Computed values

CH2CH2CH2CH2CHCH ring adsorbed on Mo(111) | optB88-vdW//rev-vdW-DF2 (remark: the same calculation in rev-vdW-DF2 missed its lab check on binding energies) | adsorption free energy in the harmonic approximation at 200 °C and 10 Pa: -0.23 eV | adsorption free energy in the harmonic approximation at 300 °C and 10 Pa: 0.05 eV | adsorption free energy in the harmonic approximation at 400 °C and 10 Pa: 0.33 eV
CH3CHCH2 adsorbate on the aluminum-terminated (001) face of θ-CuAl2 | rev-vdW-DF2 (remark: this method missed its lab check on binding energies) | adsorption free energy in the harmonic approximation at 200 °C and 10 Pa: 0.21 eV | adsorption free energy in the harmonic approximation at 300 °C and 10 Pa: 0.48 eV | adsorption free energy in the harmonic approximation at 400 °C and 10 Pa: 0.74 eV
C6H6(ads) on TiN(100) with N/Ti termination | rev-vdW-DF2 (remark: this method missed its lab check on binding energies) | adsorption free energy in the harmonic approximation at 200 °C and 10 Pa: 0.48 eV | adsorption free energy in the harmonic approximation at 300 °C and 10 Pa: 0.71 eV | adsorption free energy in the harmonic approximation at 400 °C and 10 Pa: 0.92 eV
AlH2(acac) adsorbed on the Ru(0001) surface, acac: acetylacetonate | rev-vdW-DF2 (remark: this method missed its lab check on binding energies) | adsorption free energy in the harmonic approximation at 200 °C and 10 Pa: -2.05 eV | adsorption free energy in the harmonic approximation at 300 °C and 10 Pa: -1.76 eV | adsorption free energy in the harmonic approximation at 400 °C and 10 Pa: -1.48 eV
Al(N(CH3)2)Cl2 adsorbate on CoAl(110) with mixed Al/Co termination | optB88-vdW//rev-vdW-DF2 (remark: the same calculation in rev-vdW-DF2 missed its lab check on binding energies; some starts fell apart, so it may be short-lived) | adsorption free energy in the harmonic approximation at 200 °C and 10 Pa: -0.93 eV | adsorption free energy in the harmonic approximation at 300 °C and 10 Pa: -0.64 eV | adsorption free energy in the harmonic approximation at 400 °C and 10 Pa: -0.36 eV
CH3CHCH2 adsorbed on the Si-terminated NbSi2(10-12) surface | r2SCAN+rVV10//rev-vdW-DF2 (remark: the same calculation in rev-vdW-DF2 missed its lab check on binding energies) | adsorption free energy in the harmonic approximation at 200 °C and 10 Pa: 0.08 eV | adsorption free energy in the harmonic approximation at 300 °C and 10 Pa: 0.35 eV | adsorption free energy in the harmonic approximation at 400 °C and 10 Pa: 0.63 eV
Si2H6 adsorbed on Sc/Si-terminated ScSi(010) (axes c < a < b) | rev-vdW-DF2 (remark: this method missed its lab check on binding energies) | adsorption free energy in the harmonic approximation at 200 °C and 10 Pa: -0.60 eV | adsorption free energy in the harmonic approximation at 300 °C and 10 Pa: -0.33 eV | adsorption free energy in the harmonic approximation at 400 °C and 10 Pa: -0.06 eV
Ir(MeCp)(chd) adsorbed on Ir(211), chd: 1,3-cyclohexadiene | optB88-vdW//rev-vdW-DF2 (remark: the same calculation in rev-vdW-DF2 missed its lab check on binding energies; some starts fell apart, so it may be short-lived) | adsorption free energy in the harmonic approximation at 200 °C and 10 Pa: -3.31 eV | adsorption free energy in the harmonic approximation at 300 °C and 10 Pa: -2.99 eV | adsorption free energy in the harmonic approximation at 400 °C and 10 Pa: -2.67 eV